We ran transition-state theory on optB88-vdW//r2SCAN+rVV10 (no better than guessing on published processes) on the initial uptake of MoCl5 after the inhibitor butanal (100 Pa; a full layer wherever it stays) on Mo(110) (bare) versus SiOCH, represented by methylated amorphous SiO2 with 2.8 Si–CH3 and 1.4 OH per nm² (under 10 Pa of precursor) (remark: r2SCAN+rVV10 missed its lab check on sticking probabilities; first steps on ideal surfaces, not a film's selectivity; one patch of a glass that a learned potential made; the limits are for a further step that takes 1 s or no time; the slab may have a lower form; this approach missed its lab check on selectivity; uptake on Mo(110) is rough) and found that its lower bound on the uptake rate on Mo(110) relative to that on SiOCH at 250 °C, as log10 is -0.7, its lower bound on the uptake rate on Mo(110) relative to that on SiOCH at 400 °C, as log10 is -3.5, its lower bound on the uptake rate on Mo(110) relative to that on SiOCH at 550 °C, as log10 is -5.3, its upper limit of log10(R_Mo(110)/R_SiOCH) for uptake at 250 °C is 2.3, its upper limit of log10(R_Mo(110)/R_SiOCH) for uptake at 400 °C is 0.9 and its upper limit of log10(R_Mo(110)/R_SiOCH) for uptake at 550 °C is 0.8.